DFT results

The N_{O} defect in zirconium oxide (ZrO2) (space group P42/nmc, tetragonal) (sublattice concentration 1/16) was studied in SCAN, where its cell spin magnetic moment equals 1 μB and its highest spin magnetic moment among all atomic sites equals 0.497 μB.

Within r2SCAN, a (11-20)-oriented surface of InGaNAs (space group P3m1, trigonal) (5.6-Å-thick slab) is found to have an ionisation energy of 5.34 eV.

A (11-20)-oriented surface of MgCdSe2 (space group P3m1, trigonal) (8.5-Å-thick slab) was studied in LDA (remark: doubtful: it includes the strain energy of another functional's geometry), where its surface energy γ equals 0.49 J/m^2.

Within PBEsol, the Sb_{Te} defect in silver aluminium telluride (AgAlTe2) (space group R-3m, rhombohedral) (sublattice concentration 1/14) is found to have a ΔE_sub of 0.88 eV.

A (010)-oriented surface of Ta3CN2 (space group Amm2, orthorhombic) (18.4-Å-thick slab) was studied in r2SCAN, where its E_vac − E_F equals 4.51 eV.

The V_{Cu}^{0} defect in Ba2LaCu2TaO8 (space group P4/mmm, tetragonal) (28-atom supercell) was studied in PBEsol, where its DOS within ~0.4 eV of E_F equals 0.268 states/eV per atom.

A 2D form of Bi3SbTe6 (space group Pm, monoclinic) (2 ML) was studied in HSE06@PBE, where its electron affinity equals 4.23 eV.

A (001)-oriented surface of palladium diarsenide (PdAs2) (space group Pa-3, cubic) (9.0-Å-thick slab) was studied in MACE-MPA-0 (machine-learned potential), where its surface energy γ equals 0.67 J/m^2.

AuGaAl (space group I-4m2, tetragonal) (+4.5% biaxial strain in the (001) plane) was studied in PBEsol (remark: doubtful), where its cell parameter along the c axis equals 5.677 Å.

Within PBE, a (010)-oriented surface of GeSi2N4 (space group P21/m, monoclinic) (7.4-Å-thick slab) is found to have an ionisation energy of 5.82 eV.

The V_{Cu}^{0} defect (12-fold site) in Mg3PdCu8 (space group P-4m2, tetragonal) (24-atom supercell) was studied in PBEsol, where its avg. 1NN radial relaxation around the defect (+ outward, − inward) equals -0.022 Å and its max. displacement of host atoms equals 0.074 Å.

K2PdAs2 (space group Cmcm) was studied in PBEsol, where its formation enthalpy equals -0.49 eV/atom.